Computed values

The (100) surface of LiVF6 (space group C2/m) (11.3 Å film) was studied in LAK (remark: doubtful: it includes the strain energy of another functional's geometry), where its surface energy equals 0.2 J/m².